Crystal; Space group; Functional; D_calc [g/cm³]; E_compound − E_competing phases [meV per atom]
trigonal Li2CrO2F; P-3m1, no. 164; r2SCAN+U; 3.80; 2